{"compound": "Ga4Al3P3Sb4", "space_group": "No. 160", "system": "shear strain of +4.5% between the [0001] and [1-100] directions", "method": "DFT-r2SCAN", "remark": "without LO-TO splitting", "highest phonon wavenumber at q = 0 (without LO–TO splitting) [cm⁻¹]": 434}
{"compound": "Al2SiTe", "space_group": "No. 122", "method": "DFT-PBEsol", "remark": "without LO-TO splitting", "highest phonon wavenumber at q = 0 (without LO–TO splitting) [cm⁻¹]": 464}
{"compound": "In5GaS8 (indium gallium sulfide)", "space_group": "No. 82", "method": "PET-OMAD-S (machine-learned potential)", "remark": "without LO-TO splitting", "highest phonon wavenumber at q = 0 (without LO–TO splitting) [cm⁻¹]": 324}
{"compound": "Al3GaO6 (aluminum gallium oxide)", "space_group": "No. 7", "method": "DFT-PBEsol", "remark": "without LO-TO splitting", "highest phonon wavenumber at q = 0 (without LO–TO splitting) [cm⁻¹]": 767}
{"compound": "ZrSi2 (zirconium silicide)", "space_group": "No. 63", "system": "at p = 3 GPa", "method": "DFT-HSE06", "remark": "without LO-TO splitting", "highest phonon wavenumber at q = 0 (without LO–TO splitting) [cm⁻¹]": 463}
{"compound": "Gd3ScO", "space_group": "Pm-3m", "system": "+1.2% biaxial strain in the (001) plane", "method": "DFT-PBEsol", "remark": "not the ground state; without LO-TO splitting", "highest phonon wavenumber at q = 0 (without LO–TO splitting) [cm⁻¹]": 332}
{"compound": "Ag5Al intermetallic", "space_group": "No. 123", "system": "ε_[100] = -1.5%, uniaxial", "method": "DFT-r2SCAN", "remark": "without LO-TO splitting", "highest phonon wavenumber at q = 0 (without LO–TO splitting) [cm⁻¹]": 245}
{"compound": "C15 TiCr2", "system": "shear strain of +3.38% between the [001] and [110] directions", "method": "HSE12", "remark": "without LO-TO splitting", "highest phonon wavenumber at q = 0 (without LO–TO splitting) [cm⁻¹]": 410}
{"compound": "Al4Se4BrClI2", "space_group": "No. 1", "method": "r²SCAN+D3(BJ)", "remark": "without LO-TO splitting", "highest phonon wavenumber at q = 0 (without LO–TO splitting) [cm⁻¹]": 536}
{"compound": "ZrV2CuN (zirconium vanadium copper nitride)", "space_group": "No. 123", "method": "DFT-HSE06", "remark": "without LO-TO splitting", "highest phonon wavenumber at q = 0 (without LO–TO splitting) [cm⁻¹]": 761}
{"compound": "Zr2SnPtS8 (zirconium tin platinum sulfide)", "space_group": "No. 156", "system": "at the lattice parameters of Ti2SnPtS8", "method": "r²SCAN+rVV10", "remark": "without LO-TO splitting", "highest phonon wavenumber at q = 0 (without LO–TO splitting) [cm⁻¹]": 391}
{"compound": "Y2Sc2Se3S", "space_group": "No. 6", "system": "biaxially strained by -3% in the (001) plane, cell otherwise fixed", "method": "PET-OMat-S (machine-learned potential)", "remark": "without LO-TO splitting", "highest phonon wavenumber at q = 0 (without LO–TO splitting) [cm⁻¹]": 344}
{"compound": "CoZn5 intermetallic", "space_group": "No. 155", "method": "SevenNet-l3i5 (machine-learned potential)", "remark": "without LO-TO splitting", "highest phonon wavenumber at q = 0 (without LO–TO splitting) [cm⁻¹]": 234}
{"compound": "Y3GaC (yttrium gallium carbide)", "space_group": "No. 221", "method": "DFT-r2SCAN", "remark": "doubtful: differences from other cells or methods may come from unequal k-meshes, smearings or other settings; without LO-TO splitting", "highest phonon wavenumber at q = 0 (without LO–TO splitting) [cm⁻¹]": 355}
{"compound": "CaYRh2 intermetallic", "space_group": "No. 123", "method": "PET-OMat-S (machine-learned potential)", "remark": "without LO-TO splitting", "highest phonon wavenumber at q = 0 (without LO–TO splitting) [cm⁻¹]": 231}
{"compound": "Ba3Lu4O9 (barium lutetium oxide)", "space_group": "No. 146", "method": "DFT-r2SCAN", "remark": "without LO-TO splitting", "highest phonon wavenumber at q = 0 (without LO–TO splitting) [cm⁻¹]": 685}
{"compound": "HgMg5S4Te2", "space_group": "No. 146", "method": "DFT-HSE06", "remark": "without LO-TO splitting", "highest phonon wavenumber at q = 0 (without LO–TO splitting) [cm⁻¹]": 349}
{"compound": "Fr2MoCuI6 (francium molybdenum copper iodide)", "space_group": "No. 225", "method": "DFT-PBEsol", "remark": "not the ground state; without LO-TO splitting", "highest phonon wavenumber at q = 0 (without LO–TO splitting) [cm⁻¹]": 168}
{"compound": "MoN", "space_group": "P63/mmc", "system": "-0.5% uniaxial strain along [0001]", "method": "MACE-MPA-0 (machine-learned potential)", "remark": "without LO-TO splitting", "highest phonon wavenumber at q = 0 (without LO–TO splitting) [cm⁻¹]": 627}
{"compound": "MnPb4 intermetallic", "space_group": "No. 229", "method": "DFT (LDA)", "remark": "without LO-TO splitting", "highest phonon wavenumber at q = 0 (without LO–TO splitting) [cm⁻¹]": 180}
{"compound": "NbMnRuIr intermetallic", "space_group": "No. 216", "system": "biaxially strained by -0.5% in the (111) plane", "method": "DFT-r2SCAN", "remark": "without LO-TO splitting", "highest phonon wavenumber at q = 0 (without LO–TO splitting) [cm⁻¹]": 239}
{"compound": "Rb2SeF4Br2", "space_group": "No. 139", "method": "vdW-DF3-opt2", "remark": "without LO-TO splitting", "highest phonon wavenumber at q = 0 (without LO–TO splitting) [cm⁻¹]": 478}
{"compound": "Ba2Mg3Si (barium magnesium silicide)", "space_group": "No. 166", "method": "DFT-PBEsol", "remark": "without LO-TO splitting", "highest phonon wavenumber at q = 0 (without LO–TO splitting) [cm⁻¹]": 283}
{"compound": "Zn3CdAl2P2N8", "space_group": "No. 1", "method": "PET-MAD-S 1.6 (machine-learned potential)", "remark": "without LO-TO splitting", "highest phonon wavenumber at q = 0 (without LO–TO splitting) [cm⁻¹]": 956}
{"compound": "YScAu2Ge2 (yttrium scandium gold germanide)", "space_group": "No. 156", "method": "DFT-PBEsol", "remark": "without LO-TO splitting", "highest phonon wavenumber at q = 0 (without LO–TO splitting) [cm⁻¹]": 234}
{"compound": "RbICl2", "space_group": "No. 194", "method": "MACE-MPA-0 (machine-learned potential)", "remark": "without LO-TO splitting", "highest phonon wavenumber at q = 0 (without LO–TO splitting) [cm⁻¹]": 308}
{"compound": "BaSr2ZnSi2O8", "space_group": "No. 164", "method": "MACE-MPA-0 (machine-learned potential)", "remark": "without LO-TO splitting", "highest phonon wavenumber at q = 0 (without LO–TO splitting) [cm⁻¹]": 965}
{"compound": "ScNiCoIn intermetallic", "space_group": "No. 216", "system": "at the lattice parameters of ScIrCoIn", "method": "DFT-HSE06", "remark": "without LO-TO splitting", "highest phonon wavenumber at q = 0 (without LO–TO splitting) [cm⁻¹]": 248}
{"compound": "CuF3 (copper fluoride)", "space_group": "No. 167", "system": "biaxially strained by -1.2% in the (10-10) plane", "method": "DFT-r2SCAN", "remark": "without LO-TO splitting", "highest phonon wavenumber at q = 0 (without LO–TO splitting) [cm⁻¹]": 588}
{"compound": "KCa2InBr6 (potassium calcium indium bromide)", "space_group": "No. 146", "method": "DFT-r2SCAN", "remark": "without LO-TO splitting", "highest phonon wavenumber at q = 0 (without LO–TO splitting) [cm⁻¹]": 200}
{"compound": "Sr2CN2F2", "space_group": "No. 164", "system": "ε_[1-100] = +1%, uniaxial", "method": "DFT-HSE06", "remark": "without LO-TO splitting", "highest phonon wavenumber at q = 0 (without LO–TO splitting) [cm⁻¹]": 2149}
{"compound": "Ti3Te4", "space_group": "R-3m", "method": "r²SCAN+rVV10", "remark": "without LO-TO splitting", "highest phonon wavenumber at q = 0 (without LO–TO splitting) [cm⁻¹]": 245}